Calculations on an O atom (bonded to 2 In and 1 Zn at 1.91 to 2.11 Å) in amorphous InGaZnO4 (non-defective cell, melt-quench realization 4) with r2SCAN (remark: such values missed their lab check; a learned potential made the glass) yield an oxygen-17 quadrupolar coupling C_Q of 3.35 MHz and an EFG asymmetry parameter η of 0.39.